Simulation summary

When a neutral vacant tungsten site (VW) in TiW$_{2}$NbSe$_{8}$ (titanium tungsten niobium selenide) in P-6m2 (periodic cell with 36 atoms) is calculated with DFT-HSE06, the density of electronic states g(E) within roughly 0.4 eV on either side of the Fermi level is 0.371 states/eV per atom.
When the Zr-Ag-Al compound ZrAgAl in P6$_{3}$/mmc is calculated with DFT-PBEsol, the density of electronic states g(E) within roughly 0.2 eV on either side of the Fermi level is 0.818 states/eV per atom, the G$_{H}$ is 58.46 GPa, the isotropic Young's modulus in the Voigt–Reuss–Hill (VRH) scheme is 150.2 GPa, the c$_{11}$ is 220.7 GPa, the c$_{12}$ is 79.20 GPa and the c$_{13}$ is 82.92 GPa.